Calculated properties

formula & space group & system & method & optical transition energy (median) [eV] \\
\hline
ordered Sc$_{0.5}$Al$_{0.25}$Ga$_{0.25}$N & Pm & 2 + 2 superlattice & HSE06 & 7.457 \\
LaAgO3 & Ama2 & - & r2SCAN & 3.982 \\